First-principles data

LiCl in P63/mmc by DFT (PBE) → m_e* 0.48 m₀
indium aluminum sulfide InAlS3 in R3c, -2% biaxial strain in the (0001) plane by DFT (PBEsol) → volume 18.8 Å³/atom